Calculated properties

Compound & Symmetry & Case & Theory & Remark & Substitution energy [eV] \\
\hline
Cu₂ZnSnSe₃Te & Cm, No. 8 & arsenic-for-tellurium substitution, substitution level 1/4 & DFT (PBEsol) & - & 0.50 \\
TiRh₂Ni & P4/mmm, No. 123 & copper-for-nickel substitution, substitution level 1/8 & hybrid DFT (HSE06) & - & 0.21 \\
TaPd & P4/nmm, No. 129 & molybdenum-for-tantalum substitution, substitution level 1/16 & DFT (PBEsol) & - & 1.05 \\
tetragonal YC₂ & - & fluorine-for-carbon substitution, substitution level 1/16 & r2SCAN+SOC & doubtful: it includes the strain energy of another functional's geometry & -2.29 \\
Ge₆Si₅C & Pm, No. 6 & phosphorus-for-germanium substitution (site 2 of 6), substitution level 1/12 & DFT-LDA & doubtful: it includes the strain energy of another functional's geometry & -0.18 \\
NbMo2Se2Te4 & P3m1 & Sb substituting for Te (site 3 of 4), 1 in 16 & DFT (r2SCAN) & doubtful: it includes the strain energy of another functional's geometry & 1.26 \\
W₂VReS₈ & Pmm2, No. 25 & arsenic-for-sulfur substitution (site 4 of 4), substitution level 1/16 & rVV10 & - & 1.89 \\
Heusler MgNi₂Sb & - & germanium-for-antimony substitution, substitution level 1/8 & DFT (PBEsol) & - & -0.16 \\
A15 V3Ge & Pm-3n & Si substituting for V, 1 in 24 & DFT (r2SCAN) & - & 0.06 \\
Cu2CdSiS4 & Pmn21 & Ge substituting for Si, 1 in 4 & r2SCAN+D3(BJ) & - & 1.01 \\
rhombohedral GeTe & - & titanium-for-germanium substitution, substitution level 1/16 & WC & doubtful: it includes the strain energy of another functional's geometry & -0.17 \\
Si₁₁C₃ & Cm, No. 8 & tin-for-silicon substitution (site 7 of 11), substitution level 1/33 & r2SCAN+SOC & doubtful: it includes the strain energy of another functional's geometry & 1.62 \\